First-principles data

With rev-vdW-DF2, we obtain for GeSi₂C₂ (space group R3m) an atomic volume of 13 A^3/atom.
With r2SCAN, we obtain for CuIn₂SnO₆ (space group P6̄m2) (under biaxial strain of +0.5% in the (0001) plane) an atomic volume of 13 A^3/atom.
With LDA, we obtain for InGa₂SbAs₂ (space group P3m1) an atomic volume of 26 A^3/atom.
With SevenNet-0 (machine-learned potential), we obtain for Ta₂Nb₄C₃ (space group Cm) an atomic volume of 14 A^3/atom.